According to hybrid DFT (HSE06), Sc$_2$Mn$_2$RuSn (C2/m) has a mean atomic volume of 17.9 Å3/atom.
At the SevenNet-0 (machine-learned potential) level, Mo2IrZn (P4/mmm) shows a formation energy per atom of -0.16 eV atom⁻¹.
According to hybrid DFT (HSE06), ordered Hg$_{0.4}$Zn$_{0.6}$S$_{0.4}$Te$_{0.6}$ (R3m) ((10$\bar{1}$0) biaxial strain, ε = -0.5%) has a strain-induced change in total energy of 0.413 meV per atom and an average in-plane stress (tensile positive) of -0.470 GPa.
At the DFT (PBEsol) level, GaAlB2As4 (Amm2) shows a mean atomic volume of 17.9 Å3/atom.
According to MVS, ordered Hf$_{0.5}$Zr$_{0.5}$B$_2$ (Pmmm) has a computed bandgap energy of 0.00 eV.
According to DD-r²SCANH, BeS (F-43m) (on the lattice of BeSe) has a computed minimum direct band gap of 6.367 eV.
At the DFT-LDA level, ZrV$_2$N$_3$ (P4/mmm) (remark: doubtful: it includes the strain energy of another functional's geometry) shows a formation energy per atom of -1.48 eV atom⁻¹.
According to DFT (PBEsol), Ta$_2$W$_2$MoN$_5$ (P3m1) (under uniaxial strain of +1.6% in the [0001] direction) has a mean atomic volume of 10.3 Å3/atom.